First-principles data

Within r2SCAN meta-GGA, cubic Ag₃(SO₄)F (space group P-43m) is found to have a strongest infrared line of 1053 cm-1, a strongest infrared line's intensity of 3360 km/mol, a total infrared intensity of 4411 km/mol and a highest polar longitudinal frequency of 1117 cm-1. Within r2SCAN+rVV10 and r2SCAN, SrPS4 (space group P-1) is found to have a strongest infrared line of 583 cm-1, a strongest infrared line's intensity of 427 km/mol, a total infrared intensity of 1697 km/mol and a highest polar longitudinal frequency of 637 cm-1. orthorhombic CaLaO(BO₃) (space group Pnma) was studied in r2SCAN meta-GGA, where its strongest infrared line equals 1189 cm-1, its strongest infrared line's intensity equals 1100 km/mol, its total infrared intensity equals 5627 km/mol and its highest polar longitudinal frequency equals 1323 cm-1. Within r2SCAN+rVV10 and r2SCAN, orthorhombic Ba₃In₂P₄ (space group Pnnm) is found to have a strongest infrared line of 234 cm-1, a strongest infrared line's intensity of 963 km/mol, a total infrared intensity of 4473 km/mol and a highest polar longitudinal frequency of 317 cm-1. hexagonal W₃MoTe₂Se₆ (space group P-6m2) was studied in r2SCAN+rVV10 and r2SCAN, where its strongest infrared line equals 242 cm-1, its strongest infrared line's intensity equals 280 km/mol, its total infrared intensity equals 393 km/mol and its highest polar longitudinal frequency equals 305 cm-1. Within r2SCAN meta-GGA, K2HfF6 (space group C2/c) is found to have a strongest infrared line of 428 cm-1, a strongest infrared line's intensity of 390 km/mol, a total infrared intensity of 1930 km/mol and a highest polar longitudinal frequency of 549 cm-1. Within r2SCAN meta-GGA, TlScMo2O8 (space group P-3m1) is found to have a strongest infrared line of 789 cm-1, a strongest infrared line's intensity of 7232 km/mol, a total infrared intensity of 12180 km/mol and a highest polar longitudinal frequency of 972 cm-1. Within r2SCAN meta-GGA, orthorhombic LaAgO₃ (space group Pbcm) is found to have a strongest infrared line of 567 cm-1, a strongest infrared line's intensity of 638 km/mol, a total infrared intensity of 3329 km/mol and a highest polar longitudinal frequency of 648 cm-1. Within r2SCAN meta-GGA, trigonal BaZn₂V₂O₈ (space group P-3) is found to have a strongest infrared line of 766 cm-1, a strongest infrared line's intensity of 5129 km/mol, a total infrared intensity of 8774 km/mol and a highest polar longitudinal frequency of 1053 cm-1. Within r2SCAN+U and HSE06, Zr11VO24 (space group P1) is found to have a strongest infrared line of 328 cm-1, a strongest infrared line's intensity of 3925 km/mol, a total infrared intensity of 45670 km/mol and a highest polar longitudinal frequency of 825 cm-1. ZnAl2O4 spinel (space group Fd-3m) was studied in r2SCAN meta-GGA, where its strongest infrared line equals 483 cm-1, its strongest infrared line's intensity equals 3028 km/mol, its total infrared intensity equals 4932 km/mol and its highest polar longitudinal frequency equals 830 cm-1. Within r2SCAN meta-GGA, rhombohedral KCd(NO₂)₃ (space group R3) is found to have a strongest infrared line of 1297 cm-1, a strongest infrared line's intensity of 1509 km/mol, a total infrared intensity of 3198 km/mol and a highest polar longitudinal frequency of 1396 cm-1. Within PBEsol+U, tetragonal BaMn₂P₂ (space group I4/mmm) is found to have a strongest infrared line of 263 cm-1, a strongest infrared line's intensity of 1368 km/mol, a total infrared intensity of 2037 km/mol and a highest polar longitudinal frequency of 313 cm-1. trigonal Ba₃MnNb₂O₉ (space group P-3m1) was studied in r2SCAN+U and HSE06, where its strongest infrared line equals 119 cm-1, its strongest infrared line's intensity equals 5012 km/mol, its total infrared intensity equals 19429 km/mol and its highest polar longitudinal frequency equals 791 cm-1. cubic GeAs₄Se₈ (space group F-43m) was studied in r2SCAN+rVV10 and r2SCAN, where its strongest infrared line equals 168 cm-1, its strongest infrared line's intensity equals 1986 km/mol, its total infrared intensity equals 5295 km/mol and its highest polar longitudinal frequency equals 272 cm-1. Within r2SCAN+U and HSE06, tetragonal Cs₄Mn₂PdF₁₂ (space group I4₁/amd) is found to have a strongest infrared line of 586 cm-1, a strongest infrared line's intensity of 898 km/mol, a total infrared intensity of 3897 km/mol and a highest polar longitudinal frequency of 647 cm-1.